1. SiBr2I(ads) on the mixed Sc–Si termination of ScSi(010) (unit cell edges c < a < b): rev-vdW-DF2 (remark: some starts fell apart, so it may be short-lived) shortest Br–Sc bond length between adsorbate and surface 2.72 Å, shortest Si–Sc bond length between adsorbate and surface 2.73 Å, shortest I–Sc bond length between adsorbate and surface 3.05 Å, length of the longest Br-Si bond within the adsorbed species 2.49 Å, Si–I bond length in the adsorbate 2.82 Å